First-principles data

compound, symmetry, case, method, remark, work function [eV]
(100)-oriented tetragonal FeNi2Rh surface, "I4/mmm, tetragonal", 3.6 Å thick layer, PBEsol+SOC, -, 4.8
(0001)-oriented rhombohedral Cu2Ir3 surface, "R-3m, rhombohedral", 10.7 Å thick layer, DFT (r2SCAN), -, 5.8
La2SeSTe4, Amm2, "sheet, 1 layer", r2SCAN+D3(BJ), doubtful: the differences between the cells may be largely numerical noise or rounding, 5.0
(001)-oriented tetragonal GeYZr surface, "I4/mmm, tetragonal", 7.9 Å thick layer, DFT (PBEsol), -, 2.8
(010)-oriented orthorhombic Al2Ru3Ti surface, "Cmmm, orthorhombic", 6.3 Å thick layer, DFT (r2SCAN), -, 4.7
(11-20)-oriented rhombohedral Al2B2P3Sb surface, "R3m, rhombohedral", 5.5 Å thick layer, DFT (r2SCAN), -, 5.2
(11-20)-oriented rhombohedral CaRhSb2 surface, "R3m, rhombohedral", 6.4 Å thick layer, mBEEF, -, 3.9
Sc4O5, I4/m, "(001) surface, 6.5 Å film", DFT (r2SCAN), -, 1.5